First-principles data

According to r2SCAN, potassium aluminium tetrafluoride (P2_1/m) has an elastic stiffness C46 of 0.5 GPa.
At the r2SCAN+rVV10 level, DyCsTe4 (P4/nbm) shows an ab-plane hole mass of 0.26 m_e.